DFT results

compound; case; theory; remark; Zn–O distance (attacked atom to leaving atom) [Å]; d(Zn–O) between the attacked atom and the O from the molecule [Å]; distance d(O–H) between the molecule's O and the H being transferred [Å]; interatomic distance between the departing O and the migrating H [Å]
glassy InGaZnO4; reaction Zn-O + H2O → Zn-OH + H-O of one molecule with one Zn-O bond, at one 1.89 Å bond picked as typical, with the attacked Zn bonded to 4 O, and the leaving O to 2 Ga and 1 Zn at angles of 114° and 128° to the bond, in the product; r2SCAN+rVV10; "a learned potential made the glass; other bonds change too; the attacked bond doesn't fully break"; 2.12; 2.13; 3.53; 1.05